DFT results

Formula	Case	Theory	Remark	Log10 of the net rate per site in s⁻¹, ignoring competing reactions (150 °C)	Log10 of the net rate per site in s⁻¹, ignoring competing reactions (250 °C)	Log10 of the net rate per site in s⁻¹, ignoring competing reactions (350 °C)	Log10 of the net rate per site in s⁻¹, ignoring competing reactions (450 °C)
amorphous SiO2 with 4.1 F per nm²	reaction F* + RuO4 → RuO4F* (bound by one of its O in the place of that F), 1.45 nm² cell, gas at 10 Pa	transition-state theory on rev-vdW-DF2//r²SCAN+rVV10	this method missed its lab check on sticking probabilities; one patch of a glass that a learned potential made; the product can fall back, so it assumes a further step that takes 1 s; the product is barely a minimum; the saddle may be that of another motion; the slab has a lower form; with estimated vibrations	-26.8	-24.1	-22.2	-20.9